Simulation summary

We ran RPBE//rev-vdW-DF2 on a layer of surface-bound N(CH3)2 on a (110) slab of tetragonal MoSi2 terminated by both Mo and Si atoms (simulation cell of 1.25 nm² in the surface plane) (remark: not checked against measurements; the surface itself rearranges; a forced packing, past saturation) and found that its integral formation energy per adsorbate at 7.2 nm⁻² coverage, vs. CH4(g), NH3(g) and H2(g) is 4.23 eV. When an adlayer of TaCp on Si-terminated TaSi2(10-12) (simulation cell of 1.53 nm² in the surface plane) is calculated with r²SCAN+rVV10//rev-vdW-DF2 (remark: not checked against measurements; the surface itself rearranges; may be too high, as it was run without spin), the average formation energy per adsorbed species at 2.0 per square nanometre, referred to solid tantalum and the gases CH4 and H2 is 4.18 eV, the average formation energy per adsorbed species at 2.6 per square nanometre, referred to solid tantalum and the gases CH4 and H2 is 4.38 eV, the average formation energy per adsorbed species at 3.3 per square nanometre, referred to solid tantalum and the gases CH4 and H2 is 4.61 eV and the average formation energy per adsorbed species at 3.9 per square nanometre, referred to solid tantalum and the gases CH4 and H2 is 4.86 eV. When an adlayer of atomic Si on Si-terminated C49-TiSi2(021) (axes a < c < b) (simulation cell of 1.36 nm² in the surface plane) is calculated with rev-vdW-DF2 (remark: not checked against measurements), the ΔEf per adsorbate at 0.7 nm^-2 vs. SiH4(g) and H2(g), mean is -0.23 eV, the ΔEf per adsorbate at 3.7 nm^-2 vs. SiH4(g) and H2(g), mean is -0.49 eV, the ΔEf per adsorbate at 13.3 nm^-2 vs. SiH4(g) and H2(g), mean is -0.22 eV and the ΔEf per adsorbate at 15.5 nm^-2 vs. SiH4(g) and H2(g), mean is -0.16 eV. We ran rev-vdW-DF2 on an adlayer of hfac on Cu(111) (1.41 nm² cell, hfac: hexafluoroacetylacetonate) (remark: not checked against measurements) and found that its average formation energy ΔE_form per adsorbed species at 0.7 adsorbates/nm², with gaseous H2O, CH4, HF and H2 as references is 9.38 eV, its average formation energy ΔE_form per adsorbed species at 2.1 adsorbates/nm², with gaseous H2O, CH4, HF and H2 as references is 9.19 eV, its average formation energy ΔE_form per adsorbed species at 2.8 adsorbates/nm², with gaseous H2O, CH4, HF and H2 as references is 9.27 eV and its average formation energy ΔE_form per adsorbed species at 3.5 adsorbates/nm², with gaseous H2O, CH4, HF and H2 as references is 9.67 eV. We ran rev-vdW-DF2 on layer of Nb adatoms on the Si-terminated (10-12) surface of NbSi2 (simulation cell of 1.53 nm² in the surface plane) (remark: not checked against measurements; the surface itself rearranges; at best metastable in rev-vdW-DF2; may be far too high, as forms that rebuild the surface were set aside) and found that its average formation energy per adsorbed species at 16.9 per square nanometre, referred to solid niobium is 0.27 eV. We ran r²SCAN+rVV10//rev-vdW-DF2 on H-covered tetragonal WSi2(112) surface with Si termination (atomic H adlayer) (simulation cell of 1.24 nm² in the surface plane) (remark: not checked against measurements; the surface itself rearranges; may be far too high, as forms that rebuild the surface were set aside) and found that its mean formation energy per adsorbate at 23.3 per nm², against H2(g) is -0.08 eV. We ran rev-vdW-DF2 on the Si-terminated ZrSi2(021) surface with an adsorbed CN layer (lattice constants c < a < b) (simulation cell of 0.92 nm² in the surface plane) (remark: not checked against measurements; the surface itself rearranges; at best metastable in rev-vdW-DF2; lies above a mixture of thinner and denser layers in rev-vdW-DF2; may be far too high, as forms that rebuild the surface were set aside) and found that its integral formation energy per adsorbate at 10.9 nm⁻² coverage, vs. CH4(g), NH3(g) and H2(g) is 2.52 eV and its integral formation energy per adsorbate at 14.2 nm⁻² coverage, vs. CH4(g), NH3(g) and H2(g) is 2.44 eV. We ran rev-vdW-DF2 on an adlayer of Cp on Al-terminated θ-CuAl2(001) (simulation cell of 1.83 nm² in the surface plane) (remark: not checked against measurements; lies above a mixture of thinner and denser layers in rev-vdW-DF2) and found that its ΔEf per adsorbate at 3.3 nm^-2 vs. CH4(g) and H2(g), mean is 5.27 eV. We ran optB88-vdW//rev-vdW-DF2 on the CHC adlayer on the Sc/Si-terminated ScSi(010) surface (c < a < b) (simulation cell of 1.16 nm² in the surface plane) (remark: not checked against measurements; the surface itself rearranges; at best metastable in rev-vdW-DF2) and found that its ΔEf per adsorbate at 9.5 nm^-2 vs. CH4(g) and H2(g), mean is 3.50 eV. We ran RPBE//rev-vdW-DF2 on the nickel (111) surface with adsorbed OH (simulation cell of 0.85 nm² in the surface plane) (remark: not checked against measurements; at best metastable in rev-vdW-DF2) and found that its ΔEf per adsorbate at 14.2 nm^-2 vs. H2O(g) and H2(g), mean is 0.64 eV and its ΔEf per adsorbate at 15.3 nm^-2 vs. H2O(g) and H2(g), mean is 0.79 eV. When atomic Al adlayer on Ru(0001) (simulation cell of 1.02 nm² in the surface plane) is calculated with rev-vdW-DF2 (remark: not checked against measurements; lies above a mixture of thinner and denser layers in rev-vdW-DF2), the average formation energy per adsorbed species at 3.9 per square nanometre, referred to solid aluminum is -0.94 eV, the average formation energy per adsorbed species at 5.9 per square nanometre, referred to solid aluminum is -1.10 eV and the average formation energy per adsorbed species at 7.9 per square nanometre, referred to solid aluminum is -1.09 eV. We ran optB88-vdW//rev-vdW-DF2 on a layer of adsorbed CHC on Si-terminated HfSi(210) (lattice parameters b < c < a) (simulation cell of 1.07 nm² in the surface plane) (remark: not checked against measurements) and found that its ΔEf per adsorbate at 6.5 nm^-2 vs. CH4(g) and H2(g), mean is 3.15 eV, its ΔEf per adsorbate at 7.5 nm^-2 vs. CH4(g) and H2(g), mean is 3.23 eV and its ΔEf per adsorbate at 8.4 nm^-2 vs. CH4(g) and H2(g), mean is 3.40 eV. When an adlayer of Cp on Al-terminated γ-TiAl(110) (simulation cell of 1.83 nm² in the surface plane) is calculated with RPBE//rev-vdW-DF2 (remark: not checked against measurements; the surface itself rearranges), the ΔEf per adsorbate at 4.9 nm^-2 vs. CH4(g) and H2(g), mean is 7.57 eV. When N(CH3)2 adlayer/ε-TaN(10-11) (N-terminated) (simulation cell of 1.12 nm² in the surface plane) is calculated with optB88-vdW//rev-vdW-DF2 (remark: not checked against measurements), the integral formation energy per adsorbate at 0.9 nm⁻² coverage, vs. CH4(g), NH3(g) and H2(g) is -0.08 eV, the integral formation energy per adsorbate at 1.8 nm⁻² coverage, vs. CH4(g), NH3(g) and H2(g) is -0.10 eV, the integral formation energy per adsorbate at 2.7 nm⁻² coverage, vs. CH4(g), NH3(g) and H2(g) is -0.09 eV, the integral formation energy per adsorbate at 3.6 nm⁻² coverage, vs. CH4(g), NH3(g) and H2(g) is -0.11 eV, the integral formation energy per adsorbate at 4.5 nm⁻² coverage, vs. CH4(g), NH3(g) and H2(g) is 0.12 eV and the integral formation energy per adsorbate at 5.4 nm⁻² coverage, vs. CH4(g), NH3(g) and H2(g) is 0.49 eV. When a layer of adsorbed NH on Si-terminated TiSi(210) (lattice parameters b < c < a) (simulation cell of 0.97 nm² in the surface plane) is calculated with r²SCAN+rVV10//rev-vdW-DF2 (remark: not checked against measurements), the ΔEf per adsorbate at 1.0 nm^-2 vs. NH3(g) and H2(g), mean is -0.93 eV, the ΔEf per adsorbate at 4.1 nm^-2 vs. NH3(g) and H2(g), mean is -0.84 eV, the ΔEf per adsorbate at 6.2 nm^-2 vs. NH3(g) and H2(g), mean is -0.73 eV, the ΔEf per adsorbate at 8.2 nm^-2 vs. NH3(g) and H2(g), mean is -0.70 eV, the ΔEf per adsorbate at 9.2 nm^-2 vs. NH3(g) and H2(g), mean is -0.62 eV and the ΔEf per adsorbate at 10.3 nm^-2 vs. NH3(g) and H2(g), mean is -0.55 eV. When a layer of Si adatoms on the Si-terminated (110) surface of Mo5Si3 (simulation cell of 1.01 nm² in the surface plane) is calculated with optB88-vdW//rev-vdW-DF2 (remark: not checked against measurements; lies above a mixture of thinner and denser layers in rev-vdW-DF2), the ΔEf per adsorbate at 9.9 nm^-2 vs. SiH4(g) and H2(g), mean is -0.09 eV. When the NH2(ads) layer on NiSi(010) (Ni/Si-term., b < a < c) (simulation cell of 1.16 nm² in the surface plane) is calculated with rev-vdW-DF2 (remark: not checked against measurements; the surface itself rearranges; at best metastable in rev-vdW-DF2; the program warned about an electronic state; may be far too high, as forms that rebuild the surface were set aside), the ΔEf per adsorbate at 13.9 nm^-2 vs. NH3(g) and H2(g), mean is -0.16 eV. When surface-bound CN on the mixed Co/Si-terminated (100) plane of CoSi (simulation cell of 1.17 nm² in the surface plane) is calculated with rev-vdW-DF2 (remark: not checked against measurements; at best metastable in rev-vdW-DF2; a forced packing, past saturation), the integral formation energy per adsorbate at 13.7 nm⁻² coverage, vs. CH4(g), NH3(g) and H2(g) is 3.47 eV. When SiF(ads) on δ-Ni2Si(100), Ni termination, axes chosen so that b < a < c (simulation cell of 1.05 nm² in the surface plane) is calculated with r²SCAN+rVV10//rev-vdW-DF2 (remark: not checked against measurements; the surface itself rearranges), the integral formation energy per adsorbate at 12.4 nm⁻² coverage, vs. HF(g), SiH4(g) and H2(g) is -1.77 eV and the integral formation energy per adsorbate at 13.4 nm⁻² coverage, vs. HF(g), SiH4(g) and H2(g) is -1.66 eV. When surface-bound CN on the mixed Si/Ti-terminated (0001) plane of Ti5Si3 (simulation cell of 1.44 nm² in the surface plane) is calculated with optB88-vdW//rev-vdW-DF2 (remark: not checked against measurements; the program warned about an electronic state), the integral formation energy per adsorbate at 0.7 nm⁻² coverage, vs. CH4(g), NH3(g) and H2(g) is 0.22 eV. When cyclopentadienyl on CoAl(110) with mixed Al–Co termination (simulation cell of 0.91 nm² in the surface plane) is calculated with RPBE//rev-vdW-DF2 (remark: not checked against measurements; at best metastable in rev-vdW-DF2; a forced packing, past saturation), the ΔEf per adsorbate at 5.5 nm^-2 vs. CH4(g) and H2(g), mean is 7.93 eV. We ran rev-vdW-DF2 on an adlayer of atomic N on Mo/N-terminated β-Mo2N(001) (simulation cell of 1.08 nm² in the surface plane) (remark: not checked against measurements) and found that its mean formation energy per adsorbate at 0.9 per nm², against N2(g) is -1.30 eV, its mean formation energy per adsorbate at 5.6 per nm², against N2(g) is -1.43 eV, its mean formation energy per adsorbate at 11.1 per nm², against N2(g) is -0.87 eV, its mean formation energy per adsorbate at 12.0 per nm², against N2(g) is -0.75 eV, its mean formation energy per adsorbate at 13.0 per nm², against N2(g) is -0.64 eV and its mean formation energy per adsorbate at 14.8 per nm², against N2(g) is -0.46 eV. When Si-terminated CoSi2(111) with an adlayer of CHC (simulation cell of 1.12 nm² in the surface plane) is calculated with RPBE//rev-vdW-DF2 (remark: not checked against measurements), the ΔEf per adsorbate at 8.1 nm^-2 vs. CH4(g) and H2(g), mean is 4.26 eV. When an adlayer of atomic Cl on Si-terminated PtSi(011) (axes b < a < c) (simulation cell of 1.58 nm² in the surface plane) is calculated with r²SCAN+rVV10//rev-vdW-DF2 (remark: not checked against measurements), the mean formation energy per adsorbate at 0.6 per nm², against Cl2(g) is -2.70 eV, the mean formation energy per adsorbate at 2.5 per nm², against Cl2(g) is -2.73 eV, the mean formation energy per adsorbate at 3.8 per nm², against Cl2(g) is -2.72 eV, the mean formation energy per adsorbate at 5.1 per nm², against Cl2(g) is -2.73 eV, the mean formation energy per adsorbate at 5.7 per nm², against Cl2(g) is -2.55 eV and the mean formation energy per adsorbate at 6.3 per nm², against Cl2(g) is -2.41 eV.